formula & method & remark & log10 of the upper-bound first-order rate constant (s⁻¹) in the high-pressure limit at 200 °C & log10 of the upper-bound first-order rate constant (s⁻¹) in the high-pressure limit at 300 °C \\
\hline
the gas-phase reaction CoCp(CO)(NMe3) → CoCp(CO) + NMe3 & a collision-limit estimate on r2SCAN-D4//PBE0-D3(BJ) & not checked against measurements; a ground state's spin is unsure & 11.3 & 12.4 \\